Within SevenNet-l3i5 (machine-learned potential), Pd3Pt2 (I4/mmm, tetragonal) (ε_biax = +0.5% in the (110) plane) is found to have a volume of 16 Å³ per atom.
AgLiPtSb (F-43m, cubic) (constrained to the PtPdAgSb lattice) was studied in DFT (r2SCAN), where its calculated band gap equals 0.0 eV.
Within DFT (PBEsol), filled beta-cristobalite-type CsN2Ta is found to have a formation energy of -1.0 eV per atom.
Within DFT (PBEsol), S4SeTeZn6 (P3m1, trigonal) is found to have a formation energy of -0.7 eV per atom.